DFT results

formula & space group & case & theory & remark & result & measured \\
\hline
amorphous SiO2 with 4.1 OH per nm², carrying the product of O-H* + MoCp2H2 → O-MoH(C5H5)2* + H2 & - & H2 adsorbed, surface cell area 1.45 nm², p = 10 Pa & transition-state theory on optB88-vdW//r2SCAN+rVV10 & not checked against measurements; one patch of a glass that a learned potential made; the precursor's own reaction is doubtful; the slab has a lower form & log10 of the equilibrium fractional coverage by the intact molecule, ignoring reactions (250 °C) -7.3 & - \\
diamond-cubic Ge & Fd-3m & substitutional Ti atom, lowest-energy structure taken separately for each charge & DD-r2SCAN & - & transition level above valence band (0/-1) 0.42 eV; pressure coefficient of the transition level's height above the valence band (0/-1) 11 meV/GPa; pressure coefficient of the transition level's depth below the conduction band (0/-1) 38 meV/GPa & Ge (Fd-3m): defect level above the valence band = 0.028 eV (for Ti, single acceptor 0/-, substitutional, corrected for Poole-Frenkel effect, DLTS) \\
InGaZnO$_{4}$ (amorphous) & - & In atom (bonded to 5 O at 2.02 to 2.55 Å), defect-free quenched configuration #3 & LAK on r2SCAN geometries & such values missed their lab check, which had only other elements; a learned potential made the glass & quadrupole coupling C_Q of ¹¹⁵In -121 MHz & - \\
a-SiCN:H with 39 at.% H (modeled as Si$_{36}$N$_{22}$C$_{28}$H$_{54}$) & - & one HCl molecule, most stable site in a single supercell, center 2.7 Å from the nearest unperturbed host atom, shortest guest–host distance d(H–N) = 1.66 Å, static & r2SCAN+rVV10 & the glass is a bond-switching model; for the intact gas, which may also react with the glass & harmonic wavenumber of the guest with the glass held still (highest mode) 1760 cm-1; harmonic wavenumber of the guest with the glass held still (2nd highest mode) 840 cm-1; harmonic wavenumber of the guest with the glass held still (3rd highest mode) 830 cm-1; harmonic wavenumber of the guest with the glass held still (4th highest mode) 140 cm-1; harmonic wavenumber of the guest with the glass held still (5th highest mode) 100 cm-1; harmonic wavenumber of the guest with the glass held still (6th highest mode) 80 cm-1 & - \\
a free-standing (011) film of 16 cation layers cut from monoclinic (P21/c) Hf0.5Zr0.5O2 & - & Hf and Zr in alternate planes, bare & r2SCAN+rVV10 & not checked against measurements & effective coordination number in cation layer 13 (counted from the face with the higher vacuum level) 6.8; effective coordination number in cation layer 14 (counted from the face with the higher vacuum level) 6.8; effective coordination number in cation layer 15 (counted from the face with the higher vacuum level) 6.5; effective coordination number in cation layer 16 (counted from the face with the higher vacuum level) 5.2 & - \\
the reaction Al(dmap)(CH3)* → Al(dmap)* + CH3* on Al/Ni-terminated NiAl(110) & - & dmap: 1-dimethylamino-2-propoxide & rev-vdW-DF2 & - & Al-C distance in the transition state (breaking bond) 2.70 Å; magnitude of the transition state's imaginary frequency (rigid slab) 94 cm-1; net Bader charge on the adsorbate in the transition state 0.36 e; zero-point correction to the forward barrier -0.04 eV & - \\
polar Pca2₁ HfO$_{2}$ with cation-site fractions of 3.12% Sc and 3.12% Ta & - & stress-free, single Hf$_{30}$ScTaO$_{64}$ special quasirandom structure, collective polarization reversal through the nonpolar tetragonal intermediate & r2SCAN+rVV10 & not checked against measurements & switching barrier 84.4 meV per formula unit; energy of the reversed state relative to the start, with the dopants left in place -0.3 meV per formula unit; spontaneous polarization (half the charge switched along c) 54.1 μC/cm² & - \\
(21-33) twinning boundary in Os (hcp) & - & - & r2SCAN meta-GGA & this method missed its lab check & grain boundary energy 2.401 J/m²; excess volume per area 0.29 Å & - \\
HfO$_{2}$:(Gd,F) in the polar Pca2₁ phase, 3.12% cation-site Gd and 1.56% anion-site F & - & fully relaxed, single Hf$_{31}$GdO$_{63}$F SQS & HSE06 hybrid DFT & not checked against measurements & Hill bulk modulus 217 GPa; Hill shear modulus 115 GPa & - \\
PV$_{2}$ & Pnma & - & optB88-vdW//rev-vdW-DF2 & not checked against measurements & harmonic enthalpy of formation at 298 K (from solid V and black phosphorus) -0.753 eV/atom & - \\
trimethyl(pyrrolidino)silane adsorbed on bare Co(0001) & - & coverage 0.68 per nm², reacted: split into SiC6H14N (on Co) and CH3 (on Co), 1 Si-C bond opened & r2SCAN+rVV10 & this method missed its lab check; other products may be lower & reactive adsorption energy from the gas (negative if exothermic) -1.81 eV & - \\
aqueous half-reaction [CrCl(H2O)5]²⁺ + e⁻ ⇌ [CrCl(H2O)4]⁺ + H2O & - & - & ωB97M-V/SMD//B3LYP-D4 with no outer waters and a literature proton hydration energy & this method missed its lab check; the method's mean absolute error on like measurements is 0.49 V & standard reduction potential vs SHE 0.39 V & - \\
amorphous In$_{3}$GaZn$_{2}$O$_{8}$ with an amorphous Al$_{2}$O$_{3}$ overlayer & - & O atom (bonded to 2 Al at 1.75 to 1.91 Å and 1 In at 2.21 Å; 2.5 Å from the defect's centre; 0.9 Å into the amorphous Al2O3 from the interface) at an O vacancy (charge 0; 0.1 Å into the amorphous In3GaZn2O8 from the interface) in a stack & PBEsol ΔSCF on HSE06 geometries & atoms' shifts narrowly missed their lab check; one small model of the interface; not converged with the cell's size; includes this model's interface dipole & core-level O 1s binding-energy shift (relative to the mean line inside the amorphous In3GaZn2O8 without the defect) 0.40 eV; initial-state part of the O 1s shift (relative to the mean line inside the amorphous In3GaZn2O8 without the defect) -0.19 eV; final-state (screening) part of the O 1s shift (relative to the mean line inside the amorphous In3GaZn2O8 without the defect) 0.59 eV & - \\
AbA-BcB-CbC-stacked MoSe$_{2}$/WSe$_{2}$/MoSe$_{2}$ heterotrilayer (bottom layer first) & - & stacking notation starts at the bottom, capitals mark anions, common in-plane lattice imposed on the layers & r2SCAN+rVV10 & not checked against measurements & share of the conduction band minimum on layer 2 from the bottom 0.00 %; share of the conduction band minimum on layer 3 from the bottom 0.00 % & - \\
SiH2Cl2 adsorbed on Si-terminated NbSi2(10-12) precovered with 5.2 I per nm² & - & 1.53 nm² cell & RPBE//rev-vdW-DF2 & the same calculation in rev-vdW-DF2 missed its lab check on clean surfaces; the surface itself rearranges & adsorption energy (negative if bound) 0.30 eV & - \\
gas-phase negative ion formation via e⁻ + SeOF$_{2}$ → SeOF + F⁻ & - & - & B2GP-PLYP-D3(BJ)//ωB97X-D3(BJ) & not checked against measurements & thermochemical threshold energy at 0 K 0.31 eV & - \\